Simulation summary

rhombohedral V4C3 (space group No. 166) / GGA-PBE / V/N 10 Å³/atom
Ti2NbO3 (space group P-62m) / r²SCAN / V/N 11 Å³/atom